Simulation summary

Calculations on dissociation of adsorbed Si3H8 into SiH3SiH2SiH2* and H* on Si-terminated Mo3Si(110) bearing 3.7 PF3 per nm² (slab area 1.35 × 10⁻¹⁴ cm² per cell) with RPBE//rev-vdW-DF2 (remark: not checked against measurements; the layer rearranges into a higher form than its reference, and a lower one may exist) yield a reaction energy (each species adsorbed separately) of -0.27 eV.
With r2SCAN+rVV10//rev-vdW-DF2, we obtain for HCOOH* → COOH* + H* on Ru(10-15) precovered with 1.2 dmbd nm⁻² (1.69 nm² cell, dmbd: 2,3-dimethylbutadiene) (remark: not checked against measurements; an adsorbed state may be short-lived) a reaction energy (each species adsorbed separately) of -0.65 eV.
With rev-vdW-DF2//r2SCAN+rVV10, we obtain for the etch step (*Ge)(*Si)(*SiF)SiF + F(g) → (*Si)(*SiF)SiF2 + *Ge• (F• breaking the Si-Ge back bond, from the Si side; Ge in place of one of the site's Si neighbours) on mono-F-terminated Si(100)-(2×1) (one F bonded to each dimer atom) (periodic surface cell, 1.18 nm² in area) (remark: not checked against measurements; its electronic state is in doubt) a reaction energy (from the separated reactants to the product) of -4.01 eV.
With rev-vdW-DF2, we obtain for the reaction SiH3CH3* → SiH2CH3* + H* on Si-terminated tetragonal MoSi2(112) precovered with 16.9 F per nm² (1.24 nm² cell) (remark: not checked against measurements; the surface itself rearranges; the layer rearranges into a higher form than its reference, and a lower one may exist; an adsorbed state may be short-lived; the layer has a lower arrangement that the search missed; may include a further rebuilding of the surface) a reaction energy (each species adsorbed separately) of 0.58 eV.
With rev-vdW-DF2//r2SCAN+rVV10, we obtain for the reaction O-H* + Ta(NMe2)5 → O-Ta(NMe2)4* + HNMe2 (first ligand exchange) on hydroxylated beta-Ga2O3 (010) surface with 5.8 terminal and 5.8 bridging OH groups per square nanometre (slab model with a 1.37 nm² lateral cell) (remark: not checked against measurements; other bonds change too) a reaction energy (from the separated reactants to the separated products) of -0.59 eV, a reaction energy (from the separated reactants to the adsorbed products, before desorption) of -1.09 eV and a desorption energy of the gaseous product of 0.50 eV.
Calculations on the reaction CH2CHCC* → CHCHCC* + H* on Al-terminated Ni2Al3(10-11) with RPBE//rev-vdW-DF2 (remark: not checked against measurements) yield a reaction energy (each species adsorbed separately) of 0.24 eV.
Calculations on the reaction W-O + H2O → W-OH + H-O of one molecule with one W-O bond in glassy WO3 (single site chosen for a low-energy product: bond length 1.84 Å, W under attack with 4 O neighbors, departing O with 2 W neighbors and a bond angle of 122°) with PBE0-D3(BJ) on r2SCAN+rVV10 geometries (remark: the same calculation in r2SCAN+rVV10 missed its lab check on reaction energies; a learned potential made the glass; its cells are open ones, with large voids; the search is unsure in glasses with a metal) yield a reaction energy (from the free gas and the empty glass, negative if favourable) of -1.30 eV.
Calculations on the reaction Se-Se + CH3OH → Se-OCH3 + H-Se of one molecule with one Se-Se bond in amorphous GeSe2 (at one 2.31 Å bond picked for a low product, with the attacked Se bonded to 1 Se and 1 Ge, and the leaving Se to 1 Se and 1 Ge at an angle of 108° to the bond) with PBE0-D3(BJ) on r2SCAN+rVV10 geometries (remark: the same calculation in r2SCAN+rVV10 missed its lab check on reaction energies; a learned potential made the glass) yield a reaction energy (from the free gas and the empty glass, negative if favourable) of 0.77 eV.
With rev-vdW-DF2, we obtain for the elementary step CH3OH* → CH2OH* + H* over Mo(321) in the presence of 1.2 adsorbed PhEt molecules per nm² (1.67 nm² cell, PhEt: ethylbenzene) (remark: not checked against measurements) a reaction energy (each species adsorbed separately) of -0.67 eV.
With RPBE//rev-vdW-DF2, we obtain for the reaction Co(EtCp)2* + H* → Co(EtCp)* + EtCpH* on Co/Si-terminated CoSi2(110) (EtCpH: 1-ethylcyclopentadiene) (remark: this method puts whole depositions too far uphill) a reaction energy (each species adsorbed separately) of -0.87 eV.
Calculations on the reaction Al(CH3)ClI* → AlClI* + CH3* on Al/Cu-terminated θ-CuAl2(101) with rev-vdW-DF2 (remark: this method puts whole depositions too far uphill) yield a reaction energy (each species adsorbed separately) of 0.21 eV.
Calculations on the reaction In(CH3)2* → InCH3* + CH3* (decomposition of an adsorbed fragment; the group's CH3 moves to a surface Ga atom that is three or more bonds from its site, and its In atom bonds to a surface Ga atom that is three or more bonds from its site) at two bonded surface atoms (Ga-CH3 and P-In(CH3)2) on GaP (110) surface, otherwise clean (slab model with a 1.25 nm² lateral cell) with r2SCAN+rVV10 (remark: not checked against measurements) yield a reaction energy of 0.21 eV and a reaction energy (to the product, at the best site found) of -0.68 eV.
With r2SCAN+rVV10, we obtain for the reaction Si-O + CH3OH → Si-OCH3 + H-O of one molecule with one Si-O bond in SiO2 glass with six Si atoms per OH group (represented by Si36O75H6) (one bond selected for low E_TS, r = 1.63 Å, CN(attacked Si) = 4 O, CN(leaving O) = 2 Si, θ(Si–O–Si) = 138°) (remark: this method missed its lab check on reaction energies; the glass is a bond-switching model) a reaction energy (from the free gas and the empty glass, negative if favourable) of -0.41 eV.
With RPBE//rev-vdW-DF2, we obtain for scission of surface-bound CC(O)CC(O)O into surface-bound OC(O)CCO and a carbon adatom on Ir(100) (remark: not checked against measurements) a reaction energy (each species adsorbed separately) of -0.29 eV.
With rev-vdW-DF2 on r2SCAN+rVV10 geometries, we obtain for the reaction S-S + HCl → S-Cl + H-S of one molecule with one S-S bond in glassy GeS2 (single 2.05 Å S–S bond, a low-TS choice, attacked S linked to 1 S and 1 Ge, leaving S linked to 1 S and 1 Ge at an angle of 100° to the bond) (remark: the same calculation in r2SCAN+rVV10 missed its lab check on reaction energies; a learned potential made the glass; the attacked bond doesn't fully break) a reaction energy (from the free gas and the empty glass, negative if favourable) of 0.80 eV.
With RPBE//rev-vdW-DF2, we obtain for CH2CN* → CHCN* + H* on the Al-terminated NiAl(100) surface (remark: not checked against measurements) a reaction energy (each species adsorbed separately) of 0.23 eV.
Calculations on the reaction WO(C2H5)Cl3* + H* → WOCl3* + C2H6* on W(110) with optB88-vdW//rev-vdW-DF2 (remark: this method puts whole depositions too far uphill) yield a reaction energy (each species adsorbed separately) of -0.38 eV.
Calculations on the reaction H2* → 2 H* on Si-terminated MnP-type RhSi(011) (axes b < a < c) precovered with 8.8 Cl per nm² (slab area 1.58 × 10⁻¹⁴ cm² per cell) with optB88-vdW//rev-vdW-DF2 (remark: not checked against measurements) yield a reaction energy (each species adsorbed separately) of -0.47 eV.
Calculations on the ligand transfer F* + BCl3 → Cl* + BFCl2, which hands Cl to a top Al atom (originally bonded to 5 F) on α-AlF3(01-12) at its fivefold site (1.92 nm² cell) with ωB97M-V//r2SCAN+rVV10 (remark: not checked against measurements; the ligand ends on another atom) yield a reaction energy (from the most strongly bound state found to the separated products) of 1.21 eV.
Calculations on the etch step (*N)2(*NH)SiF + HF(g) + HF(g) → (*N)(*NH)SiF2 + *NH + HF(g) (HF breaking the Si-N back bond (to *N), with a second HF as the proton's relay) on (0001) surface of β-Si3N4 with 6.0 NH2 nm⁻² and 6.0 NH nm⁻² (periodic surface cell, 1.50 nm² in area) with ωB97M-V//r2SCAN+rVV10 (remark: not checked against measurements) yield a reaction energy (from the separated reactants to the separated products) of 0.09 eV, a reaction energy (from the separated reactants to the separated products, at the best site found) of -0.24 eV and a reaction energy (from the separated reactants to the adsorbed products, before desorption) of -0.24 eV.
With RPBE//rev-vdW-DF2, we obtain for the reaction ZrCpCl3* → Zr(cyclo[CCHCHCHCH])Cl3* + H* on Al-terminated D023-ZrAl3(110) (remark: this method puts whole depositions too far uphill) a reaction energy (each species adsorbed separately) of -0.05 eV.
Calculations on the reaction RhF4* → RhF3* + F* on Al/Rh-terminated RhAl(110) precovered with 7.9 C per nm² (1.01 nm² cell) with optB88-vdW//rev-vdW-DF2 (remark: this method puts whole depositions too far uphill; the surface itself rearranges; the layer rearranges into a lower form than its reference; a bond is so stretched that an adsorbate may be little more than its pieces; an adsorbed state may be short-lived; the layer rearranges into a higher form than its reference, and a lower one may exist; the layer has a lower arrangement that the search missed; may include a further rebuilding of the surface; the layer is metastable) yield a reaction energy (each species adsorbed separately) of -2.01 eV.
With optB88-vdW//rev-vdW-DF2, we obtain for the reaction Ti(cyclo[CCHCHCHCH])(Cp)* → Ti(Cp)* + cyclo[CCHCHCHCH]* on Si/Ti-terminated Ti5Si3(0001) (remark: this method puts whole depositions too far uphill; the program warned about an electronic state; an adsorbate's ring lies on the surface, and has nearly left its metal) a reaction energy (each species adsorbed separately) of 0.05 eV.
With optB88-vdW//rev-vdW-DF2, we obtain for the reaction Al(iPr-amd)I* → Al(iPr-amd)* + I* on Al/Cu-terminated η2-CuAl(001) (axes b < c < a) (iPr-amd: N,N'-diisopropylacetamidinate) (remark: this method puts whole depositions too far uphill) a reaction energy (each species adsorbed separately) of 0.57 eV.
Calculations on AlH2–acac bond cleavage in AlH2(acac)*, leaving AlH2* and acac*, on Pt(111) (acac: acetylacetonate) with RPBE//rev-vdW-DF2 (remark: this method puts whole depositions too far uphill; a bond is so stretched that an adsorbate may be little more than its pieces) yield a reaction energy (each species adsorbed separately) of -0.65 eV.
With r2SCAN on r2SCAN+rVV10 geometries, we obtain for the reaction Si-C + HCl → Si-Cl + H-C of one molecule with one Si-C bond in H-free amorphous silicon oxycarbide with 9 at.% C (Si42C10O64 model) (one representative site: d(Si–C) = 1.89 Å, attacked Si neighbors 3 O + 1 C, leaving C neighbors 4 Si, ∠Si–C–Si = 107°, 114°, 117° from this bond) (remark: the same calculation in r2SCAN+rVV10 missed its lab check on reaction energies; the glass is a bond-switching model) a reaction energy (from the free gas and the empty glass, negative if favourable) of 2.12 eV.
Calculations on the reaction Ti(N(CH3)2)3(NH2)(Cp)* → Ti(N(CH3)2)3(Cp)* + NH2* on N/Ti-terminated TiN(100) with rev-vdW-DF2 (remark: this method puts whole depositions too far uphill) yield a reaction energy (each species adsorbed separately) of 0.22 eV.
Calculations on the reaction Ni(CH3N(CH2)CH2CH(CH3)O)(dmap)* → Ni(dmap)* + CH3N(CH2)CH2CH(CH3)O* on Ni(111) (dmap: 1-dimethylamino-2-propoxide) with RPBE//rev-vdW-DF2 (remark: this method puts whole depositions too far uphill) yield a reaction energy (each species adsorbed separately) of -0.49 eV.
Calculations on the reaction RhCp(CO)2* → RhCp(CO)* + CO* on Rh(100) with rev-vdW-DF2 (remark: this method puts whole depositions too far uphill; an adsorbate's ring lies on the surface, and has nearly left its metal; a ligand is bound by another atom than usual) yield a reaction energy (each species adsorbed separately) of -0.39 eV.
Calculations on the reaction HfH(NH2)(Cp)* → HfH(Cp)* + NH2* on Hf/N-terminated HfN(100) with rev-vdW-DF2 (remark: this method puts whole depositions too far uphill) yield a reaction energy (each species adsorbed separately) of 0.96 eV.
With RPBE//r2SCAN+rVV10, we obtain for the reaction O-H* + (O)2GaMe* → (O)3Ga* + CH4 (later ligand exchange; following O-H* + GaMe3 → O-GaMe2* + CH4 and then O-H* + O-GaMe2* → (O)2GaMe* + CH4; the grafted Ga is bonded to three O of the surface) on hydroxylated m-HfO2(001) (7.6 bridging OH nm⁻²) (simulation box cross-sectional area: 1.06 nm2) (remark: not checked against measurements) a reaction energy (to the separated products, at the best site found) of 0.23 eV.
Calculations on the reaction Si-O + HF → Si-F + H-O of one molecule with one Si-O bond in glassy La2Si2O7 (at a representative 1.6 Å Si–O bond, with the attacked Si coordinated by 4 O, and the leaving O by 1 Si and 2 La at 124° and 134° to that bond) with rev-vdW-DF2 on r2SCAN+rVV10 geometries (remark: the same calculation in r2SCAN+rVV10 missed its lab check on reaction energies; a learned potential made the glass; other bonds change too; the search is unsure in glasses with a metal; the molecule splits at another bond first) yield a reaction energy (from the free gas and the empty glass, negative if favourable) of -0.23 eV.